Simulation summary

We ran PBEsol on r2SCAN+rVV10 geometries on a free-standing (010) slab of monoclinic (P21/c) HfO2 with 12 cation layers (bare) (remark: not checked against measurements) and found that its surface energy σ (mean of both faces) is 1.5 J/m^2, its excess energy over the monoclinic bulk crystal (space group P21/c) is 205.3 meV per cation and its absolute difference in E_vac between the top and bottom surfaces is 0.00 eV.
When GaAuMg [P-62m] (r2SCAN structure) is calculated with PBEsol + Boltzmann transport with a constant relaxation time (remark: the same calculation in r2SCAN missed its lab check on Hall coefficients for a constant mean free path; the mean Hall coefficient's sign depends on the scattering that is assumed), the ordinary R_H at 295 K (H ∥ a, low-field limit, negative if electron-like) is 0.890 ×10⁻¹⁰ m³/C, the low-field ordinary Hall coefficient R_H at 295 K for B ∥ c is 2.59 ×10⁻¹⁰ m³/C and the directionally averaged low-field Hall coefficient R_0 at T = 295 K is 1.46 ×10⁻¹⁰ m³/C.
We ran transition-state theory on rev-vdW-DF2//r2SCAN+rVV10 on the reaction [C5H6O2]H* + Ru(EtCp)(dmpd) → [C5H6O2]Ru(EtCp)* + Hdmpd (Ru(EtCp)(dmpd) = (2,4-dimethylpentadienyl)(ethylcyclopentadienyl)ruthenium) at a full inhibitor layer of acetylacetone (enol) (bound by Hacac → C5H7O2* + ½ H2; 2.5 per nm²) on bare Ru(0001) (1.57 nm² cell, gas at 10 Pa) (remark: not checked against measurements; from a constrained structure, not a true saddle; the top may be a constrained point on the way into the layer; with estimated vibrations) and found that its common logarithm of the net per-site reaction rate in s⁻¹ at 150 °C, competition from other reactions ignored is -15.7, its common logarithm of the net per-site reaction rate in s⁻¹ at 250 °C, competition from other reactions ignored is -12.9 and its common logarithm of the net per-site reaction rate in s⁻¹ at 350 °C, competition from other reactions ignored is -11.0.
We ran rev-vdW-DF2 on Pt(111) with adsorbed Pt(CH3)3 and found that its Bader charge on the adsorbate (net) is 0.37 e, its work function shift on adsorption at 1 adsorbate per 1.29 nm² is -0.77 eV and its ω_max of the adsorbate (harmonic) is 3053 cm-1.
When the reaction SiMe3(NMe2) → SiMe3* + NMe2* (SiMe3(NMe2) = (dimethylamino)trimethylsilane) on bare TiC(100) surface (1.21 nm² cell, gas at 10 Pa) is calculated with transition-state theory on rev-vdW-DF2//r2SCAN+rVV10 (remark: this method missed its lab check on sticking probabilities; the product can fall back, so it assumes a further step that takes 1 s), the common logarithm of the net per-site reaction rate in s⁻¹ at 150 °C, competition from other reactions ignored is -10.4, the common logarithm of the net per-site reaction rate in s⁻¹ at 250 °C, competition from other reactions ignored is -9.2, the common logarithm of the net per-site reaction rate in s⁻¹ at 350 °C, competition from other reactions ignored is -9.2 and the common logarithm of the net per-site reaction rate in s⁻¹ at 450 °C, competition from other reactions ignored is -10.0.
When a nitrogen–copper defect pair (N_{O}–Cu_{i}) in low quartz (silica) (charge 0) is calculated with r²SCAN, the average Bader charge of 2 Si atoms 2.1 Å from the defect center is 3.22 e, the average Bader charge of 2 O atoms 2.6 Å from the defect center is -1.64 e, the Bader effective charge of an individual O atom at a distance of 2.8 Å from the defect center is -1.59 e, the Bader effective charge of an individual O atom at a distance of 3.0 Å from the defect center is -1.63 e, the average Bader charge of 3 O atoms 3.1 Å from the defect center is -1.64 e and the Bader effective charge of an individual O atom at a distance of 3.2 Å from the defect center is -1.63 e.
When the migration of a lattice Al atom into a neighboring V_Al site in WAl5 [P6322] (2.74 Å jump with fractional vector 0, -0.33, 0.25, from the 2d Al site to the 6g Al site) is calculated with LAK + a wind-force scattering model (remark: the same calculation in r2SCAN missed its lab check; the calculated sign isn't robust; its sign is often wrong in transition metals), the wind effective charge–resistivity product K for current along the hop direction (negative if the atom is pushed with the electrons) is 0.000 μΩ-cm.
When tetragonal (P42/nmc) ZrO2 doped with 3.12 at.% Ti (cation basis) (stress-free, one quasi-random Zr31TiO64 cell) is calculated with GGA-PBEsol (remark: not checked against measurements), the mean electronic dielectric constant is 5.62.
We ran DFT-LDA on GaN in the B4 (wurtzite) structure ((0001) film at +1% biaxial strain, single domain) (remark: not checked against measurements) and found that its e33 is 0.92 C/m², its e31 is -0.37 C/m², its e15 is -0.27 C/m² and its clamped-film piezoelectric coefficient e31,f is -0.59 C/m².
When the gas-phase dissociative ionization e⁻ + GeEtCl → GeCl + C2H5⁺ + 2 e⁻ is calculated with r2SCAN-D4//ωB97X-D3(BJ) (remark: not checked against measurements), the thermochemical threshold E_th(0 K) is 10.61 eV.
When a (211)-oriented surface of niobium trialuminide [I4/mmm] (outer planes as cut: Al/Al/Al/Nb at depths of 0.0/0.4/0.8/1.3 Å, axes: 3.8 × 3.8 × 8.6 Å) is calculated with optB88-vdW//rev-vdW-DF2 (remark: not checked against measurements), the surface energy σ (at mid-range chemical potentials) is 1.8 J/m^2.
When an H atom (neighbours Zn at 1.79 Å (which has 4 O), In at 2.43 Å (5 O); nearest O at 2.14 and 2.25 Å) with the most spin in its sphere at interstitial H (charge 0; as H on metal; nearest metals Zn at 1.8 Å, In at 2.4 Å, Zn at 2.5 Å, In at 2.9 Å and Ga at 3.2 Å) in amorphous InGaZnO4 with a low mass density of 5.53 g cm⁻³ is calculated with r²SCAN (remark: a learned potential made the glass; this form is never the stable one in HSE06), the ¹H isotropic hyperfine coupling constant is 1009 MHz, the principal ¹H hyperfine coupling constant of least magnitude is 1004 MHz, the second-strongest principal hyperfine coupling to the hydrogen-1 nucleus is 1010 MHz and the principal hyperfine parameter A_ii of ¹H (largest in magnitude) is 1013 MHz.
When a near-interface O vacancy with N incorporated in an amorphous Al2O3/bixbyite In2O3(001) stack (1.2 Å into the amorphous Al2O3 from interface 1) is calculated with r²SCAN (remark: one site in one model; one charge is only metastable; the same calculation in HSE06 missed its lab check), the 0/-1 ionization level above the VBM of bixbyite In2O3 is 1.79 eV.
When a chromium dopant on a zirconium site in rock-salt zirconium nitride is calculated with GGA-PBEsol (remark: not checked against measurements), the V_rel is -5.5 Å3, the local magnetic moment on the solute atom is 2.1 Bohr magnetons, the difference in total spin moment between the defective and perfect supercells, M(defect) − M(perfect) is 1.9 Bohr magnetons, the formation energy sensitivity to equibiaxial tensile strain in the (001) plane, ∂E_form/∂ε is 148 meV/% and the strain coefficient of the formation energy for uniaxial stress along [100], tension positive is 62 meV/%.
We ran ωB97X-D3(BJ) on the transition state of the gas-phase abstraction Ir(EtCp)(chd) + CH3 → Ir(cyclo[CH2CHCHCHCHCH])(EtCp) + CH4 (doublet path; chd: 1,3-cyclohexadiene) and found that its length of the C-H bond being cleaved is 1.28 Å, its breaking-bond C-H MBO is 0.55, its C···H separation in the nascent bond is 1.42 Å and its Mayer bond index for the forming C-H bond is 0.49.
We ran RPBE-D3//r2SCAN+rVV10 on HI adsorbed on bare Si(100), with buckled dimers (p(2×2)) (coverage 0.85 per nm², reacted: split into I (on Si) and H (on Si), 1 I-H bond opened) (remark: the same calculation in r2SCAN+rVV10 missed its lab check; other products may be lower) and found that its adsorption energy of the reacted state relative to the gas-phase molecule (negative if exothermic) is -2.68 eV.